Computed values

| compound | space group | system | functional | remark | result | experiment |
|---|---|---|---|---|---|---|
| Na2YRu4P4 | I4/mmm, No. 139 | face: (0 0 1) | r²SCAN | - | mean surface energy of the equilibrium shape 0.66 J/m²; share of the equilibrium shape on its main form of face 65 %; flatness of the equilibrium shape 4.27; elongation of the equilibrium shape 1; sphericity of the equilibrium shape 0.67; formation energy of a 5 nm particle -0.742 eV per atom | - |
| ZrO2 | Pbca | - | r²SCAN | - | mean surface energy of the equilibrium shape 1.37 J/m²; share of the equilibrium shape on its main form of face 32 %; flatness of the equilibrium shape 1; elongation of the equilibrium shape 1.04; sphericity of the equilibrium shape 0.94; formation energy of a 5 nm particle -3.608 eV per atom | ZrO2 (monoclinic, P21/c): mean surface energy 1.9 J/m² (surface enthalpy, derived from calorimetric data) |
| trirutile MgTa2O6 | - | - | r²SCAN | - | mean surface energy of the equilibrium shape 1.25 J/m²; share of the equilibrium shape on its main form of face 46 %; flatness of the equilibrium shape 1; elongation of the equilibrium shape 1.34; sphericity of the equilibrium shape 0.92; formation energy of a 5 nm particle -3.018 eV per atom | - |
| RbKHf6Ti9C12O6 | P312, No. 149 | face: (1 1 -4) | r²SCAN | with most of the surface rearranged | mean surface energy of the equilibrium shape 0.73 J/m²; share of the equilibrium shape on its main form of face 62 %; flatness of the equilibrium shape 3.9; elongation of the equilibrium shape 1; sphericity of the equilibrium shape 0.64; formation energy of a 5 nm particle -1.535 eV per atom | - |
| TlAsTeO6 | P-31c, No. 163 | - | r²SCAN | - | mean surface energy of the equilibrium shape 0.36 J/m²; share of the equilibrium shape on its main form of face 56 %; flatness of the equilibrium shape 3.3; elongation of the equilibrium shape 1; sphericity of the equilibrium shape 0.75; formation energy of a 5 nm particle -1.086 eV per atom | - |
| Rb4Li8Bi3 | P-3m1, No. 164 | - | r2SCAN+rVV10 | - | mean surface energy of the equilibrium shape 0.20 J/m²; share of the equilibrium shape on its main form of face 50 %; flatness of the equilibrium shape 1.9; elongation of the equilibrium shape 1; formation energy of a 5 nm particle -0.400 eV per atom | - |
| TaNbPb | P4/nmm, No. 129 | - | r²SCAN | - | mean surface energy of the equilibrium shape 0.48 J/m²; share of the equilibrium shape on its main form of face 75 %; flatness of the equilibrium shape 6.14; elongation of the equilibrium shape 1; sphericity of the equilibrium shape 0.56; formation energy of a 5 nm particle 0.293 eV per atom | - |
| Hf4Ta4Si9P3S4 | P4mm | - | r²SCAN | - | mean surface energy of the equilibrium shape 0.68 J/m²; share of the equilibrium shape on its main form of face 72 %; flatness of the equilibrium shape 5.3; elongation of the equilibrium shape 1; sphericity of the equilibrium shape 0.61; formation energy of a 5 nm particle -0.779 eV per atom | - |